rutile WO2 in P42/mnm | SOGGA | density of states within about 0.4 eV of the Fermi level: 0.266 states/eV per atom
MgO4Ru in Pnc2, neutral Mg monovacancy, 24-site supercell | DFT-LDA | density of states within about 0.4 eV of the Fermi level: 0.459 states/eV per atom
Ba2Au3Sn4As in P-4m2, neutral Sn vacancy (site 2 of 3), 30-atom cell | r2SCAN meta-GGA | density of states within about 0.4 eV of the Fermi level: 0.397 states/eV per atom
Ni12P5 in P-1, neutral Ni vacancy (12-fold site), 34-atom cell | DFT-LDA | density of states within about 0.4 eV of the Fermi level: 0.552 states/eV per atom
Ag12CdMg10Pb in C2/m | DFT-LDA | density of states within about 0.4 eV of the Fermi level: 0.278 states/eV per atom
CrRu2Zn in P4/mmm | HSEsol | density of states within about 0.4 eV of the Fermi level: 0.447 states/eV per atom
RuPdAs in F-43m | HSE06 hybrid DFT | density of states within about 0.4 eV of the Fermi level: 0.365 states/eV per atom
Ba2O6RuSr in R-3 | HSE03 (remark: not the ground state) | density of states within about 0.4 eV of the Fermi level: 0.042 states/eV per atom | spin polarisation near the Fermi level: 98.47 % | largest spin moment on one atom: 1.207 μB
Ni2P2U in I4/mmm, Pd incorporated on the Ni sublattice, substitution level 1/10 | r2SCAN meta-GGA | density of states within about 0.4 eV of the Fermi level: 0.763 states/eV per atom | spin polarisation near the Fermi level: 36.47 % | net spin moment of the cell: 12.38 μB | largest spin moment on one atom: 2.148 μB
In2Mg5Zn in C2/m, neutral Zn monovacancy, 32-site supercell | HSE06 hybrid DFT | density of states within about 0.4 eV of the Fermi level: 0.335 states/eV per atom
Sn2Ge5Si in Pm | DFT (PBEsol) | density of states within about 0.4 eV of the Fermi level: 0.086 states/eV per atom
AlSe8V4 in F-43m, neutral B interstitial, 26-site supercell | DFT (PBEsol) | density of states within about 0.4 eV of the Fermi level: 0.404 states/eV per atom | spin polarisation near the Fermi level: 13.29 % | net spin moment of the cell: 4.929 μB | largest spin moment on one atom: 1.048 μB